Formula & Symmetry & System & experiment & Theory & Result \\
\hline
Fe$_3$Co$_3$PtNi$_5$ & Pm, monoclinic & - & - & PET-OMat-S (machine-learned potential) & min. optical phonon freq. at Γ (imag. as negative) 88.95 cm^-1 \\
Sn$_3$Si$_4$Ge$_7$ & R3m, rhombohedral & ordered R3m structure with 29% unlike-atom pairs & - & MACE-MPA-0 (machine-learned potential) & min. optical phonon freq. at Γ (imag. as negative) 29.48 cm^-1 \\
CuZnTi2O6 & R3 & - & - & MACE-MPA-0 (machine-learned potential) & min. optical phonon freq. at Γ (imag. as negative) 105.4 cm^-1 \\
Pb$_8$S$_2$Se$_3$Te$_3$ & Pmm2, orthorhombic & - & - & SevenNet-l3i5 (machine-learned potential) & min. optical phonon freq. at Γ (imag. as negative) -68.32 cm^-1 \\
anti-CdI2-type Ta$_2$C & - & (0001) biaxial strain, ε = -1.5% & - & r2SCAN meta-GGA & min. optical phonon freq. at Γ (imag. as negative) 125.0 cm^-1 \\
RhPtPb$_4$ & Cmme, orthorhombic & - & - & MACE-MPA-0 (machine-learned potential) & min. optical phonon freq. at Γ (imag. as negative) 25.45 cm^-1 \\
ErNbO4 & Cmmm & - & - & MACE-MPA-0 (machine-learned potential) & min. optical phonon freq. at Γ (imag. as negative) -202.9 cm^-1 \\
NaSbTe2 & R-3m & +3.6% uniaxial strain along [0001] & - & DFT (PBEsol) & min. optical phonon freq. at Γ (imag. as negative) 84.41 cm^-1 \\
alpha-W$_2$C & P-3m1, trigonal & - & - & MACE-MPA-0 (machine-learned potential) & min. optical phonon freq. at Γ (imag. as negative) 81.02 cm^-1 \\
high quartz (SiO$_2$) & - & - & refractive index = 1.54 (high (β) quartz, at 589 nm, mean index, high-temperature form), size of the birefringence = 0.007 (high quartz, at 589 nm); SiO2 (α-quartz, P3121): electronic permittivity = 2.4 & DFT (PBEsol) & min. optical phonon freq. at Γ (imag. as negative) -64.29 cm^-1; average high-frequency dielectric constant 2.382; directionally averaged long-wavelength refractive index 1.543; Δn (n$_e$ − n$_o$) 0.006 \\
AlCd$_2$ & I4/mmm, tetragonal & cell parameters taken from AlAu$_2$ & - & AM05 & min. optical phonon freq. at Γ (imag. as negative) 147.0 cm^-1 \\
HfTiO$_4$ & P4/mmm, tetragonal & - & HfTiO4 (orthorhombic, Pbcn): refractive index = 2.2 (film, at 550 nm, annealed, XPS Hf:Ti 0.38:0.62) & DFT (PBEsol) & min. optical phonon freq. at Γ (imag. as negative) -305.9 cm^-1; average high-frequency dielectric constant 7.689; directionally averaged long-wavelength refractive index 2.773 \\